Calculated properties

Task: estimate the DFT (PBEsol) result for interstitial B at the coincidence interface of Si-terminated CoSi2(111) with bcc Ta(110) (one solute atom per 1.22 nm², matched at 5:8 surface cells, rotated by 24.7°, Ta strained by 0.5% and -1.5%) (remark: not checked against measurements; an idealized interface, with no sites tried inside the Ta; it's nearly two separate defects in one place).
Answer: segregation energy from its most stable form, which pushes one Co off its site into an interstice, in bulk CoSi2 (negative if bound) (most stable site) -0.83 eV